ZrTiN$_2$ (C2/m)
functional: DFT-PBEsol
energy of formation: -1.91 eV per atom

Sn2TiS2Se4 (P3m1)
functional: rMS-RPBEl
remark: doubtful: it includes the strain energy of another functional's geometry
energy of formation: -0.53 eV per atom

Al$_3$Ru$_4$Ti (P4/mmm)
functional: MS2
energy of formation: -0.74 eV per atom

ZrPd2In (Fm-3m)
functional: DFT-HSE06
energy of formation: -0.88 eV per atom